Computed values

* paraguanajuatite (Bi2Se3), P_Se center, Wyckoff position 6c, coordinated by 3 Bi at an average distance of 2.85 Å: DD-RSH-CAM (remark: a further charge may be stable; a charge may not be stable; this method missed its lab check) upper limit of the stable charge-state range 5 e, q_min (lowest stable charge state) -1 e
* HNMe2 on bare ZrN(100), non-dissociative adsorption, θ = 0.73 nm⁻²: r2SCAN+rVV10 (remark: this method missed its lab check) E_ads (negative for stable adsorption) -1.23 eV
* titanium carbide TiC in Fm-3m, Fe_Ti center: optB86b-vdW on r2SCAN geometries (remark: not checked against measurements) defect formation energy of dissolved Fe, chemical potentials fixed by bulk Fe and bulk Ti 3.54 eV
* Ge-H cleavage, GeH2(GeH3)-H cluster for Ge, OH⁻ with N(CH3)4⁺, aqueous, 3 additional explicit water molecules, 1 M preassociated etchant, direct pathway without adduct formation: ωB97M-V/SMD//B3LYP-D4 (remark: this method missed its lab check; no saddle was found, so a constrained structure stands in for it) Gibbs free energy of the first transition state (Ge-O bond formation and Ge-H bond cleavage) relative to the separated reactants at 25 °C 111.0 kJ mol⁻¹
* O vacancy close to the o-Hf0.5Zr0.5O2(100)/a-Al2O3 heterointerface, distance to interface 2 = 0.1 Å, in a-Al2O3, nearest neighbors 2 × Al, 1 × Hf, 1 × Zr: HSE06 (remark: one site in one model; a broken-symmetry spin state) spin-only total magnetic moment of the supercell, charge state -2 0.00 Bohr magnetons, nearest Al–Al spacing across the vacancy for q = -2 2.90 Å, largest Hirshfeld-projected spin on any one atom, an Zr atom, charge state -2 -0.30 Bohr magnetons
* MgO in Fm-3m, N on O's site next to Ti on Mg's site, charge 0, spin 1/2, about C4v symmetry, nucleus: Ti with 1 N at 1.89 Å and 5 O at 2.13 to 2.20 Å, part of the defect and with the most spin: DD-PBE0 on HSE06 geometries net spin within the atom's Voronoi cell 0.908 electrons
* monoclinic HfO2 in P21/c, N on O's site next to Sc on Hf's site, charge +1, spin 1/2, on the O site with 3 Hf at a mean 2.08 Å, about C1 symmetry, nucleus: Sc with 6 O at 2.05 to 2.26 Å and 1 N at 2.13 Å, part of the defect, 2.13 Å from the atom with the most spin: PBEsol on HSE06 geometries (remark: transition-metal guests' couplings missed their lab check) a_iso(⁴⁵Sc) -3.56 MHz, (A_∥ − a_iso)/2 for the ⁴⁵Sc nucleus 1.61 MHz
* reaction Co(tmeda)Cl2* → Co(CH3N(CH3)CH2CHN(CH3)CH3)Cl2* + H* on Co/Si-terminated CoSi2(110), tmeda: tetramethylethylenediamine: optB88-vdW//rev-vdW-DF2 (remark: the same calculation in rev-vdW-DF2 missed its lab check; a much lower path may exist; further bonds break past the saddle) activation energy (E_a) relative to the adsorbed reactant state 1.14 eV, transition-state energy relative to the gas-phase reactant -1.29 eV
* α-quartz SiO2(10-10) covered with vicinal silanols at a density of 7.6 nm⁻², band of the Si-O stretch of O bonded to Hf and Si (mixed with the bend of OH bonded to Hf and Si; one mode per cell) at the reacting site after the step O-H* + HfCl4 → O-HfCl3* + HCl, cell area 1.3 nm²: rev-vdW-DF2 (remark: the product may have lower forms) average length of the stretching bonds 1.610 Å
* amorphous Ga-Zn oxide (Ga:Zn = 5:1), O atom (bonded to 2 Ga and 1 Zn; 2.76 Å from the defect) at an O vacancy holding two H (charge 0; as two H on metals; the missing O was bonded to 3 Ga; nearest metals Ga at 1.7 Å, Ga at 1.9 Å, Ga at 2.0 Å, Ga at 3.2 Å and Zn at 3.2 Å): r2SCAN (remark: such values missed their lab check; a learned potential made the glass; includes a lasting rearrangement of the glass) C_Q (e²qQ/h) of ¹⁷O 5.52 MHz, η (EFG) 0.79
* a free-standing (110) film of 10 cation layers cut from zinc blende (F-43m) ZnO, indexed on a 4.5 × 4.5 × 4.5 Å cell, 2×2 cell, with 3 HF taken up on each face per 58 Å² cell: one-shot HSE06 on r2SCAN+rVV10 orbitals and geometries (remark: not checked against measurements; sensitive to the arrangement of H; the k-mesh can miss a band edge) electron affinity measured from the bulk E_C to the mean of the two surface vacuum levels 5.08 eV
* self-trapped holes (a peroxide at charge +2) in amorphous In-Ga-Zn oxide (In:Ga:Zn = 2:3:1), within a few Å of a VBM O site, initial bond lengths: O–Ga 1.86 Å, O–Zn 1.88 Å, O–In 2.06 Å: HSE06 (remark: a learned potential made the glass; not checked against measurements, and a related check on crystals missed; one site in one model) E_c − ε(2+/0) 1.70 eV, ε(2+/0) − E_v 0.91 eV
* a-InGaZnO4 (cooling rate 3 K/ps), Ga atom (bonded to 4 O at 1.80 to 1.88 Å), no defects, quench #6: HSE06 on r2SCAN geometries (remark: such values missed their lab check; a learned potential made the glass) ⁷¹Ga quadrupolar coupling constant C_Q 18.8 MHz
* a single Co adatom on one layer of pseudomorphic Rh on Ir(111): transition-state theory on r2SCAN+rVV10 (remark: not checked against measurements; the added element's arrangement is assumed) hopping rate per path in the easiest direction at 25 °C 5.1e+09 s⁻¹, hopping rate per path in the easiest direction at 100 °C 1.7e+10 s⁻¹, hopping rate per path in the easiest direction at 250 °C 6.4e+10 s⁻¹
* Mo(C6H6)2 adsorbed on the Si-terminated (112) surface of tetragonal MoSi2: RPBE//rev-vdW-DF2 (remark: the same calculation in rev-vdW-DF2 missed its lab check) adsorption energy (negative values indicate binding) 0.18 eV
* a shorted capacitor of polar (Pca21) Hf0.5Zr0.5O2 (001) on Ti-ended TiN(111) and under Nb-ended NbN(111), 8 cation planes thick, ordered alloy, rock-salt TiN and rock-salt NbN strained to fit the film, abrupt single-domain model, polarization counted from cubic fluorite, polarized away from the top interface, planes counted from the interface that the polarization points away from: r2SCAN+rVV10 (remark: not checked against measurements; an electrode reconstructed; the film became distorted at an interface) mean cation Bader charge q_Bader in cation plane 7 2.54 e, mean cation Bader charge q_Bader in cation plane 8 1.96 e
* MoN in Pnma, O trapped at a vacancy of N: r2SCAN+rVV10 on rescaled r2SCAN geometries (remark: not checked against measurements; the lowest interstitial has a host atom off its site, which may take a high barrier to reach; in the undisturbed crystal it would dissolve less, bind to vacancies much more strongly and perhaps move faster) log10 of the vacancy concentration per host atom required to trap 50% of the O at 100 °C -61.2, log10 of the vacancy concentration per host atom required to trap 50% of the O at 400 °C -33.9, log10 of the vacancy concentration per host atom required to trap 50% of the O at 800 °C -21.2
* amorphous InGaZnO_x (In/Ga/Zn molar ratio 1/2/1), O atom (bonded to 3 In and 1 Ga; to 2 In and 1 Ga without the defect; 3.33 Å from the defect) at interstitial H (charge -1; as a hydroxyl; nearest metals In at 2.7 Å, In at 2.9 Å, Ga at 3.1 Å, Ga at 3.2 Å and In at 3.2 Å): r2SCAN (remark: not checked against measurements; a learned potential made the glass; metals trap two of the electrons, and in HSE06 such forms are almost never as stable as charge +1; includes a lasting rearrangement of the glass; without the cell's charged background, about 0.2 eV higher per unit of positive charge; with the core hole its sign may differ) O 1s XPS binding energy shift (initial-state approximation) referenced to the mean of all O sites in the defect-free film 0.17 eV, initial-state chemical shift of the O 1s XPS binding energy from the same atom's defect-free value -0.23 eV
* surface reaction Mo(NH)I(ads) → Mo(HI)N(ads) on Mo/N-terminated β-Mo2N(001): optB88-vdW//rev-vdW-DF2 (remark: the same calculation in rev-vdW-DF2 missed its lab check; the program warned about an electronic state; a lower path, on which other bonds change too, may exist) activation energy (E_a) relative to the adsorbed reactant state 3.00 eV
* interstitial O near the a-Al2O3/a-InGaZnO4 interface, interface 2, depth 6.0 Å (a-InGaZnO4), coordinated by 2 O at charge +2 and by 1 Ga, 3 In, 1 Zn at charge -2: TASK (remark: one site in one model; the glass itself may hold the carrier; includes a wider rearrangement of the stack; the defect moves or rebonds away from this site; not converged with the cell's size; the same calculation in HSE06 missed its lab check) thermodynamic charge-state transition energy (+2/0) measured from the valence band top of amorphous InGaZnO4 0.02 eV, thermodynamic charge-state transition energy (0/-2) measured from the valence band top of amorphous InGaZnO4 0.81 eV
* bare Al(111), ordered monolayer of C6H6O (R-OH → RO* + ½ H2, R = phenyl), 4.15 molecules per nm², 2 per cell: optB88-vdW on rev-vdW-DF2 geometries (remark: this kind of calculation missed its lab check; such changes were mostly too negative; noisy by about 0.05 eV; a thicker slab binds a little more weakly) ΔΦ -0.22 eV
* V_Si near the HfSiO4/Si(001) interface, in Si, d = 8.6 Å from interface 1 (top Si(001) face/HfSiO4), site CN = 4 (Si): HSE06 (remark: one site in one model; the defect moves or rebonds away from this site; not converged with the cell's size; this method missed its lab check; includes rebonding) defect level for the vertical transition from charge -1 to -2, measured from the silicon valence band edge 1.34 eV, structural relaxation energy after vertical charging, q = -1 to q = -2 0.32 eV, defect level for the vertical transition from charge -2 to -1, measured from the silicon valence band edge 0.78 eV, structural relaxation energy after vertical charging, q = -2 to q = -1 0.24 eV, 1D configuration coordinate offset ΔQ, charge states -1/-2 3.5 amu^½ Å
* amorphous InGaZnO_x (In/Ga/Zn molar ratio 2/1/1), In atom (neighbours O at 2.05, 2.16, 2.22 and 2.44 Å; nearest metal In at 3.11 Å; 1.83 Å from the defect) with the most spin in its sphere at an O vacancy with one H 2.4 Å away (charge 0; as H on metal; the missing O was bonded to 1 In and 2 Ga; the metals nearest to the vacant site are In at 1.8 Å, In at 2.4 Å, Ga at 2.6 Å, Zn at 3.0 Å and Ga at 3.5 Å): LAK on r2SCAN geometries (remark: not checked against measurements; a learned potential made the glass; the isotropic part lacks core polarization; this form is never the stable one in HSE06) ¹¹⁵In hyperfine tensor average (A_xx + A_yy + A_zz)/3 5834 MHz, smallest-magnitude principal value of the ¹¹⁵In hyperfine tensor 5719 MHz, principal ¹¹⁵In hyperfine coupling constant of intermediate magnitude 5731 MHz, ¹¹⁵In A-tensor principal value (largest by absolute value) 6051 MHz
* Si, Al_Si–Fe_i complex, charge +1, Cs symmetry, atom: the defect's Al, with 4 Si and 1 Fe as neighbours: RPBE at r2SCAN's lattice Einstein frequency along the stiffest axis (all other atoms fixed, 64-site supercell, single k-point) 407 cm-1
* the gas-phase ligand exchange NbF5 + In(CH3)3 → Nb(CH3)F4 + In(CH3)2F: transition-state theory with Eckart tunneling on PW6B95-D3(BJ)//ωB97X-D3(BJ) (remark: not checked against measurements; in ωB97M-V at 300 °C it's limited by the products' separation, so only an upper bound; overstated, as the saddle lies below the reactants) log10 of the high-pressure-limit rate constant (cm³ molecule⁻¹ s⁻¹) at 100 °C -14.1, log10 of the high-pressure-limit rate constant (cm³ molecule⁻¹ s⁻¹) at 200 °C -13.0, log10 of the high-pressure-limit rate constant (cm³ molecule⁻¹ s⁻¹) at 300 °C -12.3, log10 of the high-pressure-limit rate constant (cm³ molecule⁻¹ s⁻¹) at 400 °C -12.0
* the reaction BH3* → BH2* + H* on Mo(110) precovered with 6.2 I per nm², 1.12 nm² cell: optB88-vdW//rev-vdW-DF2 (remark: not checked against measurements) reaction energy with each species adsorbed separately -0.32 eV
* amorphous InGaZnO_x (In/Ga/Zn molar ratio 3/1/1), O atom (bonded to 1 In and 2 Ga at 1.82 to 2.30 Å), no defects, quench #6: HSE06 on r2SCAN geometries (remark: such values missed their lab check; a learned potential made the glass) C_Q (e²qQ/h) of ¹⁷O 5.43 MHz
* m-O2Zr, C_O–Nb_Zr complex, most favourable atomic arrangement for each defect charge: HSE06 (remark: not checked against measurements) ε(1-/2-) − E_v 4.85 eV, pressure coefficient of ε(-1/-2) − E_V 20 meV/GPa, pressure coefficient of the (-1/-2) transition level relative to the conduction band, as depth below the CBM -23 meV/GPa
* TiO2:Y,Mo (rutile, 2 Y_Ti + 1 Mo_Ti in 16 f.u.), most stable ordering identified (P1), optimized at zero stress, undistorted rutile axes labeled so that a ≤ b: PBEsol (remark: not checked against measurements; the rutile cell is partly reconstructed; the rutile cell can't hold a distortion that may lower it) cell length a 4.638 Å, cell length b 4.663 Å, unit-cell dimension c 3.027 Å, formula unit volume V_fu 32.73 Å^3, max. cell-angle deviation from 90° 1.0 degrees
* amorphous indium-zinc oxide (1:1 In:Zn), O atom (neighbours In at 2.14 Å (which has 5 O), In at 2.15 Å (4 O), In at 2.16 Å (4 O); 1.53 Å from the defect) at an O vacancy (charge +2; the missing O was bonded to 4 In; nearest metals In at 1.7 Å, In at 2.5 Å, In at 2.7 Å, In at 2.7 Å and Zn at 3.5 Å): r2SCAN (remark: not checked against measurements; a learned potential made the glass; the structure isn't a minimum in HSE06; without the cell's charged background, about 0.2 eV higher per unit of positive charge; with the core hole its sign may differ) O 1s XPS binding energy shift (initial-state approximation) referenced to the mean of all O sites in the defect-free film 0.79 eV, initial-state chemical shift of the O 1s XPS binding energy from the same atom's defect-free value 0.92 eV
* Co in P63/mmc, free-standing 1.19 nm thick (0001) film, 6 atomic layers, with 9.6 F atoms/nm² adsorbed in an ordered layer on the top face, 300 K, current along [11-20]: RPBE on rescaled PBEsol geometries (remark: not checked against measurements) width-normalised Sharvin conductance G_Sh/W 13.2 G₀/nm, G_ballistic/A 0.840 ×10¹⁵ S/m², ballistic conductance per unit area relative to bulk 0.789, conductivity relative to bulk at the same constant relaxation time 0.704, majority-spin ballistic conductance fraction G_maj/(G_maj + G_min) 44 %
* OH on the Ni-terminated (100) surface of δ-Ni2Si (axes b < a < c) bearing 13.4 Si atoms per nm², surface cell area 1.05 nm²: rev-vdW-DF2 (remark: this method missed its lab check on clean surfaces; the surface itself rearranges) formation energy with H2O(g) and H2(g) as reference states -1.49 eV, change in adsorbate binding energy from the clean surface (positive = weakened, negative = strengthened) -0.83 eV